Simulation summary

Compound  System  Functional  Remark  Isotropic part of the manganese-55 hyperfine interaction [MHz]  Dipolar part T of the ⁵⁵Mn hyperfine interaction (A∥ = a$_{iso}$ + 2T) [MHz]
wurtzite gallium nitride  P$_{\mathrm{N}}$–Mn$_{\mathrm{Ga}}$ center, charge 0, spin 2, about C3v symmetry, nucleus: Mn with 3 N at 1.99 Å and 1 P at 2.24 Å, part of the defect and with the most spin  DD-PBE0 on HSE06 geometries  transition-metal guests' couplings missed their lab check; the orbital term is left out, and may be large  -84.3  -27.1